[PBEsol at r2SCAN's lattice] AlN (aluminium nitride), boron-vacancy pair (B_Al–V_N), charge +3, Cs symmetry: average distance between the defect B atom and 3 neighboring N atoms = 1.523 angstrom